{"formula": "Hf2SeTe3", "sg": "Pm", "case": "two-dimensional structure, 3-layer-thick film", "xc": "vdW-DF3-opt2", "density of states within about 0.2 eV of the Fermi level [states/eV per atom]": 0.183}
{"formula": "KAg2 intermetallic", "sg": "P63/mmc", "case": "(10-10) surface, t_film = 5.0 Å", "xc": "PBEsol", "remark": "doubtful", "density of states within about 0.2 eV of the Fermi level [states/eV per atom]": 0.316}